First-principles data

compound & space group & functional & average volume per atom [A^3/atom] \\
\hline
La2SnO5 & Pnma & r²SCAN & 16 \\
PaC2 & I4/mmm & r²SCAN & 13 \\
delafossite AlAuO$_{2}$ & R-3m, No. 166 & r²SCAN & 11 \\
Al$_{3}$SrLi & I-4m2, No. 119 & LDA & 21 \\
Be4B6O12S & R3c & r²SCAN & 8 \\
Sc$_{2}$OS & P-3m1, No. 164 & r²SCAN & 16 \\
CdBiSr$_{2}$O$_{6}$ & P2$_{1}$/c, No. 14 & r²SCAN & 15 \\
GeSiS4 & I-4 & HSE06 & 24 \\
Na$_{7}$SBr$_{2}$ & P4/mmm, No. 123 & r²SCAN+rVV10 & 34 \\
CrSrF$_{5}$ & C2/c, No. 15 & r²SCAN+U & 16 \\
Sc3MnC4 & Immm & r²SCAN & 11 \\
Al$_{3}$Mg$_{2}$LiTe$_{7}$ & C2, No. 5 & r²SCAN & 32 \\
PbSb2Te4 & R-3m & rev-vdW-DF2 & 33 \\
OF$_{7}$P & P-1, No. 2 & r²SCAN+rVV10 & 13 \\
AuCs$_{2}$PO$_{4}$ & C2/m, No. 12 & r²SCAN & 25 \\
HfLu$_{2}$O$_{5}$ & Cmcm, No. 63 & PBE0 & 15 \\